bare α-Al2O3(0001), C atom (bonded to H, 2 C and Pt, and to Al of the surface) of intact adsorbed Pt(MeCp)Me3, coverage 0.73 per nm²
functional: r²SCAN ΔSCF on r²SCAN+rVV10 geometries
remark: its lab check passed, but had no case like this
core-level C 1s binding energy (from the vacuum level of the adsorbate-free surface, calibrated to one measured line): 290.11 eV

(0001) face of ruthenium with 25% of its hcp hollows filled by oxygen in a 2×2 superstructure, C atom (in C2H5; bonded to 3 H and C) of the adsorbed product of the step ZnEt2 → ZnEt* + Et*, coverage 0.99 per nm²
functional: RPBE ΔSCF on r²SCAN+rVV10 geometries
remark: its lab check passed, but had no case like this; the product may have lower forms
core-level C 1s binding energy (from the Fermi level, calibrated to one measured line): 284.35 eV

gaseous (cyclopentadienyl)tris(dimethylamido)titanium (TiCp(NMe2)3), C atom (bonded to H, 2 C and Ti; one of 5 alike), isolated molecule
functional: HSE06 ΔSCF on r²SCAN+rVV10 geometries
core-level C 1s binding energy (from the vacuum level, calibrated to one measured line): 289.86 eV
core-level C 1s binding-energy shift (relative to C bonded to 4 H in gaseous CH4): -0.98 eV

bare monoclinic HfO2(-111), C atom (bonded to 3 F and C; one of 2 alike) of intact adsorbed hexafluoroacetylacetone (enol), coverage 0.76 per nm²
functional: HSE06 ΔSCF on r²SCAN+rVV10 geometries
remark: its lab check passed, but had no case like this; at best metastable, as a reacted form is lower
core-level C 1s binding energy (from the vacuum level of the adsorbate-free surface, calibrated to one measured line): 297.88 eV